## subsurface interstitial F in stepped Rh(211), adsorbate density 5.6 F nm⁻² (4/cell), lowest-energy subsurface position of the weakest-bound atom for depths down to 2.15 Å, remaining adsorbates on the surface
rev-vdW-DF2 results
remark: metastable, as a structure with a displaced host atom lies lower
height of F above the clean surface's top atoms: -1.93 Å
distance from F to the nearest Rh: 2.04 Å
distance from F to the nearest other F of the layer: 4.71 Å
Bader charge of F: -0.63 e